First-principles data

| Compound | Space group | Case | Functional | Result |
|---|---|---|---|---|
| tetragonal LaYPt4Sn4 | P4mm, #99 | - | GGA-PBEsol | volume 22 Å³ per atom |
| tetragonal TaTe4 (tantalum tetratelluride) | P4/mcc, #124 | ε_biax = -3.6% in the (001) plane | GGA-PBE | lowest optical phonon at the zone centre (negative if imaginary) -74.20 cm⁻¹ |
| CdFeO2 | P4/mmm | at 3 GPa | GGA-PBEsol | volume 11 Å³ per atom |
| NbWS3Se | P3m1 | - | PBE+D3(BJ) | resistivity times mean free path, ρλ (along c) 127.7 10⁻¹⁶ Ω m² |
| rhombohedral ordered MgS0.8Se0.2 | R3m, #160 | - | GGA-PBE | formation energy -1.4 eV per atom |
| monoclinic SiBr3 (hexabromodisilane) | C2/m, #12 | - | r²SCAN+D3(BJ) | computed smallest direct gap 4.579 eV |
| trigonal InAl5N6 | P3m1, #156 | [0001]–[11-20] shear strain: +5.4% | HSE06@PBE | computed smallest direct gap 2.588 eV |
| tetragonal B2PN | P-4m2, #115 | - | r²SCAN | mean electron effective mass 0.31 electron masses |